DFT results

MgO in Fm-3m, Li on Mg's site next to N on O's site, charge +1, spin 1/2, about C1 symmetry, nucleus: Mg with 5 O at 2.04 to 2.12 Å and 1 N at 2.32 Å, 2.32 Å from the atom with the most spin, mean of 2 alike
functional: HSE06
remark: this charge is never the stable one; the isotropic part lacks core polarization
²⁵Mg Fermi contact term a_iso: -2.31 MHz
axial component b of the ²⁵Mg hyperfine tensor (A∥ = A_iso + 2b): -1.11 MHz